According to GGA-PBE, Pb2TiTaO6 (P4/mmm, tetragonal) (uniaxially strained by -0.8% along [110]) (remark: doubtful) has a maximum local spin moment of 0.352 μB.

At the LDA level, Ge3C (P3m1) shows a V/N of 16 Å³/atom.